Computed values

With r²SCAN, we obtain for CoGa6Mn in Cmmm a magnetic moment per atom of 0.0 μ_B/atom.